FeCo₁₄Ge (iron cobalt germanide) in #123 by DFT (r2SCAN) => optical reflectivity at a wavelength of 555 nm 65 %, polarization contrast in reflectance at 555 nm 2 points
ScAlF₆ (scandium aluminum fluoride) in #149 by DFT (r2SCAN) => G-modulus 50 GPa, modulus of elasticity 121 GPa
CuHgZnGaTe₄ in #82 by DFT (r2SCAN) => cell volume per atom 29 Å^3/atom
PtBeSi (platinum beryllium silicide) in #62 by DFT (r2SCAN) => cell volume per atom 13 Å^3/atom